{"compound": "PtCoAl", "space_group": "P6_3/mmc, no. 194", "method": "PBEsol+DMFT", "largest lasting moment of a d shell in the paramagnet [μB]": 0.528, "largest instantaneous moment of a d shell [μB]": 1.444, "mass enhancement of the quasiparticles": 1.839}